Computed values

1. PtSn2S3Se3 (space group P3m1), pressure: 3 GPa: CAM-B3LYP (remark: doubtful: the step to a band edge, which was taken from another method's bands, may not hold here) theoretical E_gap 3.17 eV
2. magnesium orthosilicate (Mg2SiO4) (space group Cmc21): revTPSS CBM effective mass 0.36 m_e